Computed values

PBEsol predicts that CuAlMo2O8 (P2, #3) has a computed smallest direct gap of 0.661 eV.
PBE0@PBE gives PbGeO2 (Cm, #8) (at 2 GPa) a computed smallest direct gap of 2.835 eV.
MS2 gives zinc-blende BN (remark: doubtful: it includes the strain energy of another functional's geometry) an energy relative to the P63/mmc structure of 13.60 meV/atom.
PBEsol gives Hf3ZrN4 (Cmmm, #65) (+0.75% (001) biaxial strain) a density of states within about 0.2 eV of the Fermi level of 0.302 states/eV per atom, an energy relative to the unstrained cell of 2.061 meV/atom and a mean in-plane stress, positive in tension of 3.991 GPa.
LDA gives Cs2ZrI6 (Fm-3m, #225) (-0.8% (001) biaxial strain) a volume of 40 Å³/atom.
HSE06 gives Zn2AsBr (R3m) (+0.75% uniaxial strain along [11-20]) (remark: doubtful: the step to a band edge, which was taken from another method's bands, may not hold here) a computed band gap of 0.0 eV.
MACE-MPA-0 (machine-learned potential) gives ScAlO3 (C2/m, #12) a shear modulus (Hill average) of 80.97 GPa and a Young's modulus (Hill average) of 207.9 GPa. In experiments on ScAlO3 (perovskite, Pnma), the shear modulus is 140 GPa (isotropic aggregate).
PBE predicts that Sc3AlO6 (R3) (remark: doubtful) has an electron effective mass of 2.62 m_e.
PET-MAD-S 1.6 (machine-learned potential) predicts that Ge7S2Se5 (Immm, #71) has a lowest optical phonon at the zone centre (negative if imaginary) of -140.6 cm⁻¹.
MACE-MPA-0 (machine-learned potential) gives Ga7AlP6Sb2 (Pm) (-1% biaxial strain in the (001) plane) an energy relative to the unstrained cell of 1.704 meV/atom and a mean in-plane stress, positive in tension of -1.195 GPa.
PBEsol predicts that PbSrHfSnO6 (P4/mmm, #123) has a hole mass (harmonic mean over directions) of 1.458 m_e.
PBE gives BaPbTi2O6 (Pmm2, #25) (+3% biaxial strain parallel to (001), zero out-of-plane strain) a computed band gap of 1.9 eV.
PBE predicts that β-ReCl4 (under uniaxial strain of +2% in the [001] direction) has a computed band gap of 0.3 eV.
PBEsol predicts that In4AlBN6 (P3m1) has a volume of 13 Å³/atom.
PBE predicts that SbAlPAs (Pmm2, #25) (at 1 GPa) has a lattice constant a of 3.957 Å, a density of 4.021 g/cm³, a mean distance to the nearest neighbour of 2.482 Å and a mean distance from the Sb site to its 4 nearest neighbours of 2.733 Å.
SevenNet-0+D3(BJ) (machine-learned potential) predicts that Bi4Se3Te3 (Pm, #6) (+0.5% (001) biaxial strain) has an energy relative to the unstrained cell of 0.208 meV/atom and a mean in-plane stress, positive in tension of 0.218 GPa.